First-principles data

We ran r2SCAN+rVV10 on the AuV2S4 (100) surface in Imm2 (t_film = 4.7 Å) and found that its electronic density of states near the Fermi level (within about 0.2 eV) is 0.578 states/eV per atom. When the Sn_{P} defect (site 2 of 2) in Ga6P5As in P31m (1/15 substitution) is calculated with r2SCAN+D3(BJ)-ATM, the substitutional energy is 2.4 eV. We ran DFT-PBEsol on RuFe5Ti3SiGe2 in Cm and found that its formation energy per atom is -0.7 eV/atom. When the N_{C} defect (site 2 of 3) in Ti6C5F in C2/m (1/20 substitution) is calculated with DFT-HSE06, the electronic density of states near the Fermi level (within about 0.4 eV) is 0.251 states/eV per atom. When the AlFe5Si4 (101) surface in P4/mmm (t_film = 10.8 Å) is calculated with DFT-r2SCAN (remark: doubtful), the vacuum work function is 4.5 eV. When Cu8AgSe6 in R-3 is calculated with vdW-DF2, the electronic density of states near the Fermi level (within about 0.4 eV) is 0.547 states/eV per atom. When AlGaCu in P4/nmm is calculated with DFT-r2SCAN, the lattice parameter a is 4.074 Å, the c-axis lattice parameter is 5.678 Å, the ρ is 5.646 g/cm³, the average nearest-neighbor distance is 2.480 Å and the minimum interatomic distance is 2.474 Å. When the Zn6Ni5Ir (010) surface in Cmmm (t_film = 12.2 Å) is calculated with HSE12s, the calculated bandgap energy is 0.0 eV. We ran SevenNet-l3i5 (machine-learned potential) on the Pt_{Cu} defect in Sn4CuAu2Co in P2/m (1/4 substitution) and found that its substitutional energy is -1.2 eV. When the Ga_{Al} defect (site 2 of 5) in Al5InP2Sb4 in Cm (6.67% Ga-doped) is calculated with MVS, the calculated widest band gap in the vicinity of the Fermi level is 1.133 eV and the calculated E_gap (HOMO-LUMO) is 1.133 eV. When a (0001) film of In3Ag3Mg (≈11-Å-thick layer, indices in the ordered crystal's lattice basis) is calculated with DFT-PBEsol, the vacuum work function is 4.2 eV. We ran r2SCAN+SOC on Al2Hf6N in Fm-3m and found that its electronic density of states near the Fermi level (within about 0.2 eV) is 0.846 states/eV per atom. When the Fe_{Os} defect in OsBr4 in Cmmm (1/6 substitution) is calculated with DFT (LDA) (remark: doubtful: it includes the strain energy of another functional's geometry), the substitutional energy is -1.3 eV. When the (11-20) surface of CsTlO2 in R-3m (3.5 Å film) is calculated with WC, the E_surf is 0.3 J/m^2. We ran PET-MAD-S 1.6 (machine-learned potential) on the (010) surface of CaMg2Rh in Pnma (7.8 Å film) and found that its E_surf is 0.9 J/m^2. When the (001) surface of SnGe2 in C2/m (8.2 Å film, hydrogen-capped) is calculated with DFT-r2SCAN, the CBM depth below vacuum is 3.8 eV.